Relaxed structures from a DFT study of atomic Cl adsorbed on Ru/Si-terminated CsCl-type RuSi(110) precovered with 6.2 P per nm²

They can include metastable forms and reference structures, such as a clean host or a free molecule. Learned potentials proposed many of the starting structures, and made any amorphous part.

A slab (ClP6Ru32Si32), relaxed in rev-vdW-DF2 with the first 32 atoms held:
71
Lattice="10.1525 0 0 -3.3842 9.5719 0 0 0 22.5" pbc="T T F"
Ru 0.846 1.196 6
Si 3.384 1.196 6
Ru 5.922 1.196 6
Si 8.46 1.196 6
Si 0 3.59 6
Ru 2.538 3.59 6
Si 5.076 3.59 6
Ru 7.614 3.59 6
Ru -0.846 5.982 6
Si 1.692 5.982 6
Ru 4.23 5.982 6
Si 6.768 5.982 6
Si -1.692 8.375 6
Ru 0.846 8.375 6
Si 3.384 8.375 6
Ru 5.922 8.375 6
Si 0 0 8.072
Ru 2.538 0 8.072
Si 5.076 0 8.072
Ru 7.614 0 8.072
Ru -0.846 2.393 8.072
Si 1.692 2.393 8.072
Ru 4.23 2.393 8.072
Si 6.768 2.393 8.072
Si -1.692 4.786 8.072
Ru 0.846 4.786 8.072
Si 3.384 4.786 8.072
Ru 5.922 4.786 8.072
Ru -2.538 7.179 8.072
Si 0 7.179 8.072
Ru 2.538 7.179 8.072
Si 5.076 7.179 8.072
Ru 0.855 1.197 10.082
Si 0.025 3.57 10.142
Ru 2.548 3.613 10.143
Ru 7.598 3.593 10.123
Ru -0.832 5.972 10.121
Ru 0.866 8.367 10.14
Ru 5.903 8.407 10.144
Si 3.334 1.199 10.155
Ru 5.94 1.181 10.17
Si 8.488 1.193 10.184
Si 5.099 3.559 10.16
Si 1.672 6.01 10.163
Ru 4.231 5.976 10.154
Si 6.747 5.998 10.152
Si -1.723 8.379 10.179
Si 3.425 8.383 10.195
Si 5.032 0.007 12.091
Ru -0.747 2.455 12.14
Si 3.382 4.789 12.119
Si 8.457 4.784 12.093
Ru 2.525 0.046 12.172
Si 1.687 2.395 12.216
Si 6.81 2.381 12.243
Si 5.061 7.147 12.204
Ru 7.508 7.102 12.16
Si -0.085 7.204 12.215
Ru 7.614 0.039 12.324
Ru 4.194 2.375 12.264
Ru 5.919 4.701 12.272
Ru 0.855 4.844 12.269
Ru 2.566 7.188 12.276
Si -3.331 9.553 12.47
P -0.708 4.06 14.05
P 2.576 8.886 14.045
P 3.962 0.678 14.06
P 4.389 4.054 14.075
P 2.376 5.5 14.084
P 7.463 5.514 14.054
Cl 5.689 9.522 14.472

A slab (ClP6Ru32Si32), relaxed in rev-vdW-DF2 with the first 32 atoms held:
71
Lattice="10.1525 0 0 -3.3842 9.5719 0 0 0 22.5" pbc="T T F"
Ru 0.846 1.196 6
Si 3.384 1.196 6
Ru 5.922 1.196 6
Si 8.46 1.196 6
Si 0 3.59 6
Ru 2.538 3.59 6
Si 5.076 3.59 6
Ru 7.614 3.59 6
Ru -0.846 5.982 6
Si 1.692 5.982 6
Ru 4.23 5.982 6
Si 6.768 5.982 6
Si -1.692 8.375 6
Ru 0.846 8.375 6
Si 3.384 8.375 6
Ru 5.922 8.375 6
Si 0 0 8.072
Ru 2.538 0 8.072
Si 5.076 0 8.072
Ru 7.614 0 8.072
Ru -0.846 2.393 8.072
Si 1.692 2.393 8.072
Ru 4.23 2.393 8.072
Si 6.768 2.393 8.072
Si -1.692 4.786 8.072
Ru 0.846 4.786 8.072
Si 3.384 4.786 8.072
Ru 5.922 4.786 8.072
Ru -2.538 7.179 8.072
Si 0 7.179 8.072
Ru 2.538 7.179 8.072
Si 5.076 7.179 8.072
Ru 0.821 1.161 10.069
Ru 5.897 1.215 10.145
Ru 2.562 3.623 10.087
Ru 7.606 3.602 10.131
Ru -0.82 5.965 10.145
Ru 0.861 8.371 10.131
Ru 5.922 8.374 10.111
Si 3.303 1.243 10.203
Si 8.478 1.196 10.182
Si 0.071 3.528 10.203
Si 5.093 3.567 10.172
Si 1.665 5.991 10.172
Ru 4.227 5.979 10.153
Si 6.751 6.017 10.162
Si -1.698 8.392 10.182
Si 3.422 8.37 10.162
Si 3.356 4.746 12.105
Si 8.455 4.789 12.084
Si 1.697 9.568 12.084
Ru 2.549 0.093 12.188
Ru -0.762 2.434 12.188
Si 6.829 2.361 12.233
Ru 7.55 7.144 12.184
Si -0.05 7.226 12.233
Si 5.067 7.165 12.212
Ru 4.219 9.499 12.184
Si 0.045 0.063 12.27
Ru 4.199 2.422 12.306
Ru 0.884 4.766 12.306
Ru 5.918 4.768 12.266
Ru 2.522 7.169 12.266
Si 1.639 2.317 13.059
P 7.466 5.534 14.042
P 2.729 8.884 14.042
P 4.087 0.659 14.052
P -0.741 4.073 14.052
P 4.429 4.122 14.091
P 2.41 5.55 14.091
Cl 1.61 2.275 15.198

A slab (ClP6Ru32Si32), relaxed in rev-vdW-DF2 with the first 32 atoms held:
71
Lattice="10.1525 0 0 -3.3842 9.5719 0 0 0 22.5" pbc="T T F"
Ru 0.846 1.196 6
Si 3.384 1.196 6
Ru 5.922 1.196 6
Si 8.46 1.196 6
Si 0 3.59 6
Ru 2.538 3.59 6
Si 5.076 3.59 6
Ru 7.614 3.59 6
Ru -0.846 5.982 6
Si 1.692 5.982 6
Ru 4.23 5.982 6
Si 6.768 5.982 6
Si -1.692 8.375 6
Ru 0.846 8.375 6
Si 3.384 8.375 6
Ru 5.922 8.375 6
Si 0 0 8.072
Ru 2.538 0 8.072
Si 5.076 0 8.072
Ru 7.614 0 8.072
Ru -0.846 2.393 8.072
Si 1.692 2.393 8.072
Ru 4.23 2.393 8.072
Si 6.768 2.393 8.072
Si -1.692 4.786 8.072
Ru 0.846 4.786 8.072
Si 3.384 4.786 8.072
Ru 5.922 4.786 8.072
Ru -2.538 7.179 8.072
Si 0 7.179 8.072
Ru 2.538 7.179 8.072
Si 5.076 7.179 8.072
Ru 0.826 1.193 10.124
Ru 5.896 1.178 10.078
Ru 7.623 3.619 10.077
Ru -0.832 5.977 10.136
Ru 0.855 8.363 10.135
Ru 5.918 8.395 10.123
Si 3.355 1.205 10.166
Si 8.426 1.221 10.206
Si 5.15 3.536 10.2
Si 0.01 3.556 10.164
Ru 2.556 3.59 10.154
Si 1.665 6.002 10.158
Ru 4.237 5.965 10.155
Si 6.75 6.005 10.165
Si -1.704 8.384 10.177
Si 3.419 8.377 10.163
Si 5.097 0.035 12.083
Si 3.389 4.783 12.105
Si 8.435 4.751 12.083
Ru 2.553 0.074 12.181
Ru -0.812 2.442 12.204
Si 1.699 2.398 12.234
Ru 7.547 7.139 12.18
Si -0.053 7.214 12.21
Si 5.072 7.173 12.233
Ru 4.194 9.525 12.203
Ru 4.279 2.379 12.289
Ru 5.953 4.739 12.29
Ru 0.857 4.797 12.259
Ru 2.532 7.166 12.258
Si -3.383 9.57 12.287
Si 6.859 2.33 12.996
P -0.662 4.096 14.05
P 2.686 8.833 14.049
P 4.022 0.641 14.054
P 4.378 4.084 14.076
P 2.369 5.504 14.071
P 7.506 5.566 14.053
Cl 6.898 2.305 15.138

A slab (ClP6Ru32Si32), relaxed in rev-vdW-DF2 with the first 32 atoms held:
71
Lattice="10.1525 0 0 -3.3842 9.5719 0 0 0 22.5" pbc="T T F"
Ru 0.846 1.196 6
Si 3.384 1.196 6
Ru 5.922 1.196 6
Si 8.46 1.196 6
Si 0 3.59 6
Ru 2.538 3.59 6
Si 5.076 3.59 6
Ru 7.614 3.59 6
Ru -0.846 5.982 6
Si 1.692 5.982 6
Ru 4.23 5.982 6
Si 6.768 5.982 6
Si -1.692 8.375 6
Ru 0.846 8.375 6
Si 3.384 8.375 6
Ru 5.922 8.375 6
Si 0 0 8.072
Ru 2.538 0 8.072
Si 5.076 0 8.072
Ru 7.614 0 8.072
Ru -0.846 2.393 8.072
Si 1.692 2.393 8.072
Ru 4.23 2.393 8.072
Si 6.768 2.393 8.072
Si -1.692 4.786 8.072
Ru 0.846 4.786 8.072
Si 3.384 4.786 8.072
Ru 5.922 4.786 8.072
Ru -2.538 7.179 8.072
Si 0 7.179 8.072
Ru 2.538 7.179 8.072
Si 5.076 7.179 8.072
Ru 0.838 1.186 10.117
Ru 2.545 3.577 10.144
Ru -0.823 5.963 10.138
Si 1.664 6.002 10.149
Ru 4.244 5.98 10.144
Ru 0.872 8.361 10.138
Ru 5.93 8.386 10.117
Si 3.345 1.186 10.153
Ru 5.883 1.221 10.162
Si 8.473 1.188 10.199
Si 0.012 3.553 10.162
Si 5.096 3.575 10.178
Ru 7.578 3.619 10.162
Si 6.765 6.023 10.153
Si -1.703 8.383 10.185
Si 3.423 8.376 10.162
Si 3.326 4.827 12.002
Si -1.674 4.786 12.11
Si 1.699 9.555 12.11
Ru 2.568 0.073 12.177
Ru -0.773 2.444 12.19
Si 6.827 2.352 12.225
Ru 7.556 7.127 12.178
Si -0.046 7.212 12.228
Ru 4.207 9.486 12.19
Si 1.684 2.38 12.256
Ru 4.211 2.43 12.346
Ru 0.854 4.796 12.277
Ru 5.88 4.792 12.347
Ru 2.531 7.168 12.277
Si 5.086 7.191 12.256
Si -3.381 9.569 12.292
P 4.37 4.088 14.01
P 4.047 0.646 14.057
P -0.698 4.06 14.074
P 2.415 5.471 14.079
P 7.509 5.541 14.057
P 2.708 8.877 14.074
Cl 4.856 3.746 16.009

A slab (ClP6Ru32Si32), relaxed in rev-vdW-DF2 with the first 32 atoms held:
71
Lattice="10.1525 0 0 -3.3842 9.5719 0 0 0 22.5" pbc="T T F"
Ru 0.846 1.196 6
Si 3.384 1.196 6
Ru 5.922 1.196 6
Si 8.46 1.196 6
Si 0 3.59 6
Ru 2.538 3.59 6
Si 5.076 3.59 6
Ru 7.614 3.59 6
Ru -0.846 5.982 6
Si 1.692 5.982 6
Ru 4.23 5.982 6
Si 6.768 5.982 6
Si -1.692 8.375 6
Ru 0.846 8.375 6
Si 3.384 8.375 6
Ru 5.922 8.375 6
Si 0 0 8.072
Ru 2.538 0 8.072
Si 5.076 0 8.072
Ru 7.614 0 8.072
Ru -0.846 2.393 8.072
Si 1.692 2.393 8.072
Ru 4.23 2.393 8.072
Si 6.768 2.393 8.072
Si -1.692 4.786 8.072
Ru 0.846 4.786 8.072
Si 3.384 4.786 8.072
Ru 5.922 4.786 8.072
Ru -2.538 7.179 8.072
Si 0 7.179 8.072
Ru 2.538 7.179 8.072
Si 5.076 7.179 8.072
Ru 0.86 1.216 10.067
Ru 5.912 1.204 10.137
Ru 7.604 3.597 10.137
Ru -0.836 5.975 10.137
Ru 0.857 8.369 10.137
Ru 5.908 8.355 10.068
Si 3.345 1.197 10.171
Si 8.508 1.162 10.206
Si 0.013 3.552 10.171
Ru 2.547 3.602 10.155
Si 5.101 3.572 10.167
Si 1.667 6 10.167
Ru 4.221 5.969 10.154
Si 6.755 6.019 10.17
Si -1.74 8.409 10.206
Si 3.423 8.375 10.17
Si 5.075 0.001 12.094
Si -1.691 4.785 12.094
Si 3.384 4.786 12.119
Ru 2.53 0.06 12.198
Ru -0.787 2.405 12.198
Si 1.668 2.36 12.206
Si 6.819 2.358 12.224
Si -0.05 7.215 12.224
Si 5.101 7.214 12.205
Ru 7.557 7.164 12.2
Ru 4.236 9.513 12.2
Ru 4.242 2.4 12.276
Ru 0.848 4.799 12.276
Ru 5.922 4.772 12.277
Ru 2.526 7.174 12.277
Si 6.767 9.57 13.087
P 4.054 0.677 14.057
P -0.713 4.048 14.057
P 4.391 4.076 14.089
P 2.379 5.498 14.089
P 7.481 5.525 14.057
P 2.715 8.894 14.057
Cl 0.001 0.001 15.196
